Simulation summary

formula	symmetry	case	functional	remark	substitution energy [eV]
BaTa4O6	P4/mmm	K substituting for Ba, 1 in 4	MACE-MPA-0 (machine-learned potential)	-	0.7
AgCuIn2Se4	I-42m	S substituting for Se, 1 in 16	SG4	doubtful: it includes the strain energy of another functional's geometry	-0.1
B20 NiSi	P213	In substituting for Si, 1 in 16	r2SCAN-L	doubtful: it includes the strain energy of another functional's geometry	0.6
InIrY$_{4}$	F-43m	rhodium-for-iridium substitution, sublattice concentration 1/4	r2SCAN	-	0.3